When wurtzite GaAs (space group P6₃mc) is calculated with r2SCAN+rVV10, the magnetic moment is 0.00 μB/atom. We ran r2SCAN+rVV10 on Cd2Be3Se4S (space group P21) and found that its density is 4.92 g/cm³, its energy above competing phases is 58 meV/atom and its cohesive energy is 3.67 eV/atom.